First-principles data

At the BLYP+D3(BJ) level, K₂NaP (space group P6₃/mmc) shows a calculated band gap of 0.77 eV.

According to TM, BiHf5N4 (space group C2/m) (on the lattice of ScHf5N4) has a calculated band gap of 0.00 eV.

According to vdW-DF-cx, Mg₂CdZnTe₄ (space group Cm) has a calculated band gap of 1.53 eV.

At the MS2 level, HfSnSe₂Te₂ (space group P3m1) (at 3 GPa) shows a calculated band gap of 0.00 eV.

At the PBEsol+DMFT level, NbMoPt₆ (space group P4/mmm) shows a calculated band gap of 0.00 eV.

At the HSE06+D3 level, C18H14O2Se2 (space group P-1) (on the lattice of C18H14O2S2) shows a calculated band gap of 1.38 eV.

At the HISS level, CaRuCuSi₂ (space group C2) shows a calculated band gap of 0.00 eV.

At the LDA+U level, Li₈SnPbO₈ (space group Amm2) (on the lattice of Li8SnGeO8) shows a calculated band gap of 1.85 eV.

At the TASK level, Y₆PdIn₂ (space group P-62m) (+3.6% shear strain between [1-100] and [11-20]) shows a calculated band gap of 0.00 eV.

At the WC level, Co₂TiSi₂ (space group I4/mmm) (on the lattice of Co2HfSi2) shows a calculated band gap of 0.00 eV.

According to r2SCAN+D3(BJ), HfZr2S5Te (space group P1) (-1% biaxial strain in the (001) plane) has a calculated band gap of 0.83 eV.

According to N12, Cd₃ZnS₃Te (space group P3m1) (-2% uniaxial strain along [11-20]) has a calculated band gap of 0.00 eV.